* ordered HgS0.5Te0.5 (#160), substitutional Bi impurity at the Te site, 1 in 7: DFT (PBEsol) average DOS within approximately ±0.4 eV of the Fermi level 0.174 states/eV per atom
* Y2C2IBr, two-dimensional crystal: rSCAN (remark: doubtful) average DOS within approximately ±0.4 eV of the Fermi level 0.230 states/eV per atom